Within PET-MAD-S 1.6 (machine-learned potential), a 2D slab of Hf2ZrSe3S2Te is found to have a ΔE_mix vs. isostructural 2D Hf2ZrS5Te and 2D Hf2ZrSe5Te of -0.261 meV atom⁻¹.
A 2D slab of Hf2ZrSe2S3Te was studied in PET-MAD-S 1.6 (machine-learned potential), where its ΔE_mix vs. isostructural 2D Hf2ZrS5Te and 2D Hf2ZrSe5Te equals 1.079 meV atom⁻¹.